Calculated properties

ωB97M-V//ωB97X-D3(BJ) run on gas-phase dissociative electron attachment e⁻ + SiH3(StBu) → SiH2(StBu)⁻ + H (remark: not checked against measurements) finished: thermochemical threshold energy at 0 K = 2.03 eV
HSE06 on r2SCAN geometries run on amorphous In-Ga-Zn oxide (In:Ga:Zn = 2:2:1), O atom (bonded to 2 In, 1 Ga and 1 Zn at 1.92 to 2.28 Å), defect-free, quenched sample 1 (remark: such values missed their lab check; a learned potential made the glass) finished: quadrupole coupling C_Q of ¹⁷O = 3.75 MHz
r2SCAN-D4//PBE0-D3(BJ) run on gas-phase reaction Mg(acac)2(NH3) → Mg(acac)2 + NH3, acac: acetylacetonato (remark: not checked against measurements) finished: bond dissociation enthalpy at 298 K = 52.8 kJ/mol
transition-state theory on optB88-vdW//r2SCAN+rVV10 run on bare Ru(0001), reaction Hf(NEtMe)4 → C12H31HfN4* + H* (by C-H scission; Hf(NEtMe)4 = tetrakis(ethylmethylamido)hafnium) at a full inhibitor layer of butylphosphonic acid (bound by BuPO3H2 → PC4H10O3* + ½ H2; 5.7 per nm²), 1.57 nm² cell, gas at 10 Pa (remark: not checked against measurements; a structure isn't fully relaxed; a surface atom is drawn up, over an unknown barrier; from a constrained structure, not a true saddle; its electronic state is in doubt; the final products' energy is unknown; the inhibitors move aside, over an unknown barrier; the reference layer relaxed to a lower form; with estimated vibrations) finished: log10 of the net rate per site in s⁻¹, ignoring competing reactions (150 °C) = -97.8, log10 of the net rate per site in s⁻¹, ignoring competing reactions (250 °C) = -80.4, log10 of the net rate per site in s⁻¹, ignoring competing reactions (350 °C) = -68.6
DD-RSH-CAM run on YAl3N4 in Cm, F on N's site, an ordered alloy, on the 2a site with 4 Al neighbours at a mean 2.02 Å (remark: this charge state isn't settled) finished: distance from the F atom to its nearest neighbour, Al (charge +2) = 1.92 Å, displacement of the F atom from the lattice site (charge +2) = 0.56 Å, distance from the F atom to its nearest neighbour, Al (charge 0) = 1.91 Å, displacement of the F atom from the lattice site (charge 0) = 1.08 Å
rev-vdW-DF2//r2SCAN+rVV10 run on clean (111) surface of platinum, etch step ClF3(g) → ClF (on 1 Pt) + 2 F (each on 1 Pt) (ClF3 breaking its Cl-F bond), 1.07 nm² supercell (remark: not checked against measurements; its electronic state is in doubt) finished: reaction energy (from the separated reactants to the product) = -2.91 eV
hybrid DFT (HSE06) run on amorphous 1:4:1 indium-gallium-zinc oxide, O vacancy (charge +1; the missing O was bonded to 3 Ga; nearest metals Ga at 1.7 Å, Ga at 2.0 Å, Ga at 2.1 Å, Ga at 2.8 Å and Ga at 3.4 Å) (remark: not checked against measurements; a learned potential made the glass) finished: energy relative to the mean of the two neighbouring charge states (positive if this form is never stable) = 0.19 eV
r2SCAN+rVV10 run on hydroxylated monoclinic ZrO2(-111), with 4.5 bridging OH per nm², carrying the product of O-H* + RuCp2 → O-Ru(C5H5)* + CpH, reaction Ru(C5H5)* + H2 → RuH* + CpH, surface cell area 1.33 nm² (remark: the precursor's own reaction is doubtful) finished: length of the new Ru-H bond in the product = 1.59 Å
optB86b-vdW on r2SCAN geometries run on copper dialuminide in #140, hafnium diffusion via vacancies, on the Al sublattice, in a pair with one Al vacancy (remark: the same calculation in r2SCAN missed its lab check) finished: activation energy of diffusion at a fixed vacancy concentration = 0.57 eV
ωB97M-V//ωB97X-D3(BJ) run on dissociative ionization of gaseous Ga(OAc) by electron impact yielding Ga⁺ + OAc + 2 e⁻ (remark: not checked against measurements) finished: thermochemical threshold energy at 0 K = 10.67 eV
hybrid DFT (HSE06) run on beta-carborundum, boron incorporated on the silicon sublattice neighboring boron incorporated on the carbon sublattice, ground-state structure at each charge state q (remark: not checked against measurements) finished: change in formation energy at a hydrostatic volume change of -1.5% (charge 0) = -4 meV, change in formation energy at a hydrostatic volume change of +1.5% (charge 0) = -3 meV, change in formation energy at -2% biaxial strain in the (001) plane in the most favourable orientation (charge 0) = -53 meV, change in formation energy at +2% biaxial strain in the (001) plane in the most favourable orientation (charge 0) = -37 meV, change in formation energy at -1% strain under uniaxial stress along [110] in the most favourable orientation (charge 0) = -14 meV, change in formation energy at +1% strain under uniaxial stress along [110] in the most favourable orientation (charge 0) = -1 meV
PBEsol on HSE06 geometries run on zinc-blende gallium monophosphide in #216, gallium monovacancy, charge 0, spin 3/2, about Td symmetry, nucleus: Ga with 4 P at 2.36 Å, 5.95 Å from the atom with the most spin, mean of 12 alike (remark: the isotropic part lacks core polarization) finished: isotropic ⁶⁹Ga hyperfine coupling a = -0.54 MHz, axial ⁶⁹Ga hyperfine coupling b (A∥ = a + 2b) = 0.15 MHz
DFT-PBEsol run on zinc-blende boron monophosphide, carbon incorporated on the boron sublattice, uncharged, spin magnetic moment 1 μB (remark: from a small supercell, whose images affect the defect strongly) finished: distance from C to P (the 4 nearest P) = 1.94 Å
ωB97M-V//ωB97X-D3(BJ) run on gaseous AsOI2, name: diiodooxoarsenic (remark: not checked against measurements) finished: vertical ionization energy = 9.31 eV, adiabatic ionization energy (the cation is rearranged) = 8.17 eV, adiabatic electron affinity = 4.13 eV
detailed balance with unit sticking on rev-vdW-DF2 run on Hf/N-terminated HfN(100) with adsorbed CH2CNH (remark: this method missed its lab check on binding energies) finished: log10 of the desorption rate constant in s⁻¹ (200 °C) = -8.1, log10 of the desorption rate constant in s⁻¹ (300 °C) = -3.6, log10 of the desorption rate constant in s⁻¹ (400 °C) = -0.4
scalar-relativistic LDA run on neutral Fe atom interacting with a neutral Co atom in vacuum, lowest state found, E(AB) − E(A) − E(B) (remark: not checked against measurements) finished: interaction energy (0.25 Å apart) = 7570.8 eV, interaction energy (0.3 Å apart) = 4876.1 eV, interaction energy (0.35 Å apart) = 3313.2 eV, interaction energy (0.4 Å apart) = 2347.6 eV, interaction energy (0.45 Å apart) = 1619.4 eV, interaction energy (0.5 Å apart) = 1123.7 eV
harmonic transition-state theory on r2SCAN+rVV10//rev-vdW-DF2 run on scission of surface-bound CH2OH into surface-bound CH2 and OH on Ir(111) (remark: the same calculation in rev-vdW-DF2 missed its lab check on barriers; further bonds break past the saddle) finished: log10 of the forward rate constant in s⁻¹ (200 °C) = 7.1, log10 of the forward rate constant in s⁻¹ (300 °C) = 8.4, log10 of the forward rate constant in s⁻¹ (400 °C) = 9.4, log10 of the backward rate constant in s⁻¹ (300 °C, per site at unit coverages) = 8.0
r2SCAN-D4/SMD//B3LYP-D4 with no outer waters run on [Ti(OH)4(H2O)2](aq) + C9H7NO ⇌ [Ti(C9H6NO)(OH)3(H2O)](aq) + 2 H2O, ligand, in any protonation state: 8-hydroxyquinolinate (remark: not checked against measurements, and ωB97M-V/SMD's mean absolute error on binding constants is 8.1 log units) finished: log10 of the equilibrium constant at 25 °C = 9.2
DFT (r2SCAN) run on Hf0.5Zr0.5O2 in the monoclinic P21/c phase with cation-site fractions of 12.5% Gd and 6.25% Ti and a compensating O-site vacancy fraction of 3.12%, cell and ions relaxed to zero stress, single Hf13Zr13Gd4Ti2O62 SQS cell (remark: not checked against measurements; 4f levels left out) finished: calculated band gap (counting any defect levels) = 3.32 eV
DFT-PBEsol run on Zn/Zr co-doped rocksalt AlN with 16.7% Zn and 16.7% Zr on the cation sites, cell and ions relaxed to zero stress, single Al32Zn8Zr8N48 SQS cell (remark: the same calculation in r2SCAN+rVV10 missed its lab check) finished: energy relative to the wurtzite phase = 188.3 meV per formula unit
DFT-PBEsol run on Rh surface vacancy on MnP-structured RhSi(010) with mixed Rh–Si termination, unreconstructed (remark: not checked against measurements) finished: effective formation energy (against the bulk, stoichiometric crystal at 300 °C) = 0.85 eV
B3LYP-D4/C-PCM run on second transition state in the aqueous cleavage of the Ge-Si bond of Ge(SiH3)(OH)2-SiH3 (a cluster model of SiGe) by water (helped by ethylenediamine), 3 further explicit waters, etchant at 1 mol/L, associative path; at this point: Ge-Si breaks finished: Ge-Si distance (bond to the leaving group) = 3.332 Å, magnitude of the imaginary frequency = 50 cm-1
ωB97M-V//ωB97X-D3(BJ) run on the gas-phase dissociative electron attachment e⁻ + ZrF → Zr⁻ + F (remark: not checked against measurements; a ground state's spin is unsure; an atom's spin-orbit lowering may be too small) finished: thermochemical threshold energy at 0 K = 6.07 eV
B2GP-PLYP-D3(BJ)//ωB97X-D3(BJ) run on dissociation of an isolated NbCl4 molecule into NbCl3 and Cl⁻ upon capture of a free electron (remark: not checked against measurements) finished: thermochemical threshold energy at 0 K = 0.68 eV